compound & space group & case & theory & remark & result \\
\hline
Fe1 Mn1 O4 & I$\bar{4}$, No. 82 & - & r2SCAN+U & - & enthalpy of formation -1.33 eV atom⁻¹ \\
Cu1 Pa2 Tc1 & Fm$\bar{3}$m, No. 225 & - & DFT-r2SCAN & - & volumetric mass density 13.03 g/cc; signed distance to the hull of all other phases (positive above) 199 meV per atom; E$_{coh}$ per atom 5.71 eV atom⁻¹; D(E$_F$) 1.36 per eV per atom \\
S3 Ta1 Tl1 & Pnma, No. 62 & - & DFT-r2SCAN & - & net spin moment 0.00 Bohr magnetons per atom \\
cadmium carbonate & R3m, No. 160 & - & DFT-r2SCAN & - & theoretical energy band gap 1.78 eV \\
Cs2Al2As2O7 & Imm2 & - & r2SCAN+rVV10 & - & volume 18.5 Å^3/atom \\
AlCrF5 & C2/m & - & r2SCAN+U+rVV10 & the magnetic order is undecided & largest site-resolved magnetic moment 3.09 μ_B; saturation magnetic polarisation J$_s$ 0.55 T; energy by which FM order is favored over the best competing order 0.0 meV per magnetic atom \\
Ag1 Na1 Te1 & Pnma, No. 62 & - & r2SCAN+rVV10 & - & net spin moment 0.00 Bohr magnetons per atom \\
Ag1 F3 Mn1 & I4/mcm, No. 140 & start: r²SCAN & spin-polarised G₀W₀@r2SCAN (with PBEsol+U's spin-orbit coupling added) & - & E$_g$ (r²SCAN+G₀W₀+SOC) 2.98 eV; CBM exchange splitting Δ$_{ex}$ (G₀W₀/r²SCAN + SOC) 0.00 eV \\
Cl7 Cs3 F2 Fe2 & Cm, No. 8 & - & r2SCAN+U+rVV10 & - & volumetric mass density 3.38 g/cc \\
Fe1 Mn2 O3 & Immm, No. 71 & - & r2SCAN+U & - & enthalpy of formation -1.78 eV atom⁻¹ \\
Cs2 Hf1 O3 & Cmcm, No. 63 & - & DFT-HSE06 & - & theoretical E$_g$ (direct) 5.45 eV \\
Co2VO5 & P-1 & - & DFT-PBE & - & volumetric mass density 5.52 g/cc; signed distance to the hull of all other phases (positive above) 52 meV per atom; E$_{coh}$ per atom 5.40 eV atom⁻¹; D(E$_F$) 0.41 per eV per atom \\
C2 Co1 Li1 N4 & P$\bar{3}$m1, No. 164 & non-spin-polarized & DFT-r2SCAN & - & theoretical energy band gap 1.78 eV \\
Ca1 Mg2 Mn6 P6 & P$\bar{3}$m1, No. 164 & - & r2SCAN+rVV10 & - & largest site-resolved magnetic moment 3.80 μ_B; saturation magnetic polarisation J$_s$ 0.00 T; energy by which FM order is favored over the best competing order -432 meV per magnetic atom \\
B2 Ba1 K1 O6 Y1 & R3m, No. 160 & - & DFT-r2SCAN & - & volumetric mass density 4.21 g/cc; E$_{coh}$ per atom 6.36 eV atom⁻¹ \\
In3 Rb2 & I4/mmm, No. 139 & - & DFT-HSE06 & - & theoretical energy band gap 0.49 eV \\